First-principles data

| Crystal | Space group | Theory | Bare intraband plasma frequency ħω_p [eV] | Unscreened plasma energy (minimum over polarisation directions) [eV] | −ε1/ε2 at 633 nm | Percentage of solar radiation absorbed by an opaque slab [%] | T_vis of a 10 nm film [%] | Hyperbolic bandwidth [eV] |
|---|---|---|---|---|---|---|---|---|
| Ir₆CoMn | P4/mmm, #123 | r²SCAN | 5.75 | 5.25 | 0.34 | 25 | 10 | 0.00 |